Simulation summary

r²SCAN ΔSCF on r²SCAN+rVV10 geometries gives a surface Ru atom (bonded to H and 9 Ru, and to C of the adsorbate; 1.2 Å below the adsorbate-free surface's top heavy atom) beside intact adsorbed CH3 on O-precovered Ru(0001) (0.25 ML, hcp sites, 2×2) (coverage 0.99 per nm²) a core-level Ru 3d5/2 binding energy (from the Fermi level, calibrated to one measured line) of 279.63 eV, a core-level Ru 3d5/2 binding-energy shift (relative to the substrate's own line) of -0.37 eV, an initial-state part of the Ru 3d5/2 shift (relative to the substrate's own line) of -0.32 eV and a final-state (screening) part of the Ru 3d5/2 shift (relative to the substrate's own line) of -0.05 eV.